{"compound": "β-Si₃N₄", "space_group": "No. 176", "system": "antisite nitrogen on the silicon sublattice, charge +2, spin 1/2, about Cs symmetry, nucleus: N with 3 N at 1.33 to 1.35 Å, part of the defect, 2.58 Å from the atom with the most spin", "method": "r2SCAN on HSE06 geometries", "quadrupole coupling eQVzz/h of ¹⁴N [MHz]": -1.33, "net spin on the atom (in its Voronoi cell) [electrons]": -0.001}